Formula; Functional; Remark; ΔE for adatom–surface atom exchange [eV]
isolated Co adatom on Ru(0001) whose top layer contains Pb at a fraction of 1/4; PBEsol; "a lower site may have been missed; the adatom is metastable, as it's lower once it enters or rearranges the surface; the added element's arrangement is assumed"; -2.009
isolated Mn adatom on Mo(211); r2SCAN+rVV10; the slab's magnetism may be an artefact; 0.605
isolated Ti adatom on Ni(100); RPBE; -; -0.367